At the DFT (r2SCAN) level, the (1 0 0) surface plane of AlCu7 (space group Fm-3m) (4 Cu termination above Cu3Al and, on the other side, Cu3Al termination above 4 Cu) shows a surface energy averaged over both terminations of 1.73 J/m2 and an average of the principal surface stresses (mean of both faces, tension positive) of 1.6 N/m.
According to DFT (r2SCAN), the (3 1 1) surface plane of WN2 (space group Fd-3m) (half a plane of N termination above W) has an outward displacement of the outermost N atoms relative to the slab centre of -3.33 angstrom.
According to r²SCAN+rVV10 with HSE06 band edges, a Sn_Bi center in orthorhombic BiSbSe3 (in the growth regime where the defect forms most readily) (remark: further charges may be stable) has a charge-state +1 formation energy (E_F at the VB maximum) of 0.07 eV, a charge-state 0 formation energy (E_F at the VB maximum) of 0.56 eV and a charge-state -1 formation energy (E_F at the VB maximum) of 1.05 eV.
At the r²SCAN with HSE06 band edges level, an O_N center in MgBa4Si2N6 (space group Fddd) (32h site at (0.09, 0.37, 0.44), under the most favorable growth conditions for the defect) (remark: further charges may be stable) shows a defect formation energy E^f for a mid-gap Fermi level of 0.07 eV.